First-principles data

At the PBEsol on r2SCAN+rVV10 geometries level, an m-Hf0.5Zr0.5O2 (-111) slab in vacuum (P21/c, 6 cation layers) (Hf and Zr in alternate planes, bare, doped with 1 N for O and 1 F for O per 44 Å² cell, dopants in the outermost cation layer) (remark: the same calculation in r2SCAN+rVV10 missed its lab check) shows a dopant segregation energy with respect to the film centre (negative if favourable) of -0.694 eV per N.

At the r2SCAN on r2SCAN+rVV10 geometries level, a Pca2_1 HfO2 (111) slab in vacuum (6 cation layers) (polar axis c, with 1 × (OH⁻ added on the positive face and H⁺ added on the negative face), doped with 2 N for O and 1 O vacancy per 45 Å² cell, dopants in the outermost cation layer at the polarization's positive face) (remark: the same calculation in r2SCAN+rVV10 missed its lab check; includes a lasting rearrangement of the host; the doped film is only metastable with the dopants in the middle) shows a dopant segregation energy with respect to the film centre (negative if favourable) of -1.185 eV per N.

At the LDA on r2SCAN+rVV10 geometries level, anatase TiO2 (101) (bulk I41/amd, free-standing slab, 6 cation layers) (2×1 cell, bare, doped with 1 N for O and 1 F for O per 39 Å² cell, dopants in the second cation layer) (remark: the same calculation in r2SCAN+rVV10 missed its lab check) shows a dopant segregation energy with respect to the film centre (negative if favourable) of 0.031 eV per N.

At the one-shot HSE06 on r2SCAN+rVV10 orbitals and geometries level, a free-standing (0001) film of 7 cation layers cut from wurtzite (P63mc) ZnO (2×2 cell, with 2 × (OH⁻ added on the positive face and H⁺ added on the negative face), doped with 2 N for O and 1 O vacancy per 36 Å² cell, dopants in the outermost cation layer at the polarization's positive face) (remark: the same calculation in r2SCAN+rVV10 missed its lab check; unsure, as the film's gap is nearly or fully closed in r2SCAN+rVV10 with the dopants in the middle) shows a dopant segregation energy with respect to the film centre (negative if favourable) of -2.020 eV per N.